{"compound": "Ni3Sn4", "space_group": "C2/m", "system": "(110) surface, 11.6 Å film", "method": "PBE", "work function φ [eV]": 4.37}